CHGNet 0.3.0 (machine-learned potential) gives inverse perovskite Ba3PbO (space group Pm-3m) a Voigt–Reuss–Hill shear modulus of 8.94 GPa, a Young's modulus E in the Hill approximation of 24.57 GPa, an elastic stiffness constant C11 of 50.77 GPa, an elastic stiffness constant C12 of 23.61 GPa, an elastic stiffness constant C44 of 6.71 GPa and a ν_H of 0.375.